Calculated properties

cubic H6LuNaRu (F-43m) by r2SCAN => static dielectric constant 12.4
NaSrAs (F-43m) by PBEsol+D3(BJ) => static dielectric constant 9.8
rhombohedral KN3 (R-3m) by PBEsol => static dielectric constant 4.4; vs expt.: KN3 (I4/mcm): static permittivity 6.9
tetragonal Cl4Fr2Sn (I4/mmm), lattice parameters set to Fr2GeCl4 values by PBEsol (remark: doubtful) => static dielectric constant 15.2
monoclinic Bi3O2SbSe4 (Cm) by r2SCAN => static dielectric constant 78.4
orthorhombic CsKLiNaTe2 (Pmm2) by r2SCAN => static dielectric constant 10.0
monoclinic Cd3S3Te2Zn2 (C2) by PBEsol (remark: doubtful) => static dielectric constant 11.2
tetragonal Al4InSb5 (I-4m2) by r2SCAN => static dielectric constant 12.4
orthorhombic ClO2Rb (Cmcm) by r²SCAN+D4 => static dielectric constant 5.4
zinc-blende SeZn (F-43m) by LDA+U => static dielectric constant 9.5; vs expt.: static permittivity 9.1 (clamped)
monoclinic Ga2O3, +3% biaxial strain parallel to (010), zero out-of-plane strain by r2SCAN => static dielectric constant 12.0; vs expt.: unstrained Ga2O3 (β, C2/m): static permittivity 10.2 (297 K, at 5 to 500 kHz)
Na4AuI2Cl (P2/m) by r2SCAN => static dielectric constant 7.6
Ti2PtNiGe2 (R3m), +1% uniaxial strain along [0001] by PBEsol (remark: doubtful) => static dielectric constant 26.8
Cu4Zn2Si2Se5S3 (P1), +6.75% shear strain between [001] and [100] by r2SCAN (remark: doubtful) => static dielectric constant 9.7
orthorhombic Mg3SeTe3Zn (Pmm2) by r²SCAN+D4 => static dielectric constant 8.1
alpha-Ga4GeO8 (C2/m) by PBEsol => static dielectric constant 10.8